DFT results

According to rev-vdW-DF2, *CH₃N(CH₂)CH₃ + *O → *CH₃N(CH₂)CH₂ + *OH on Mo(110) has a C-H bond length in the transition state (breaking bond) of 1.50 Å, a transition-state H–O distance for the bond being formed of 1.20 Å, an absolute value of the transition-state imaginary frequency, frozen slab of 1222 cm⁻¹, a net adsorbate charge at the transition state from Bader analysis of -1.49 e and a ΔZPE‡ (forward) of -0.14 eV.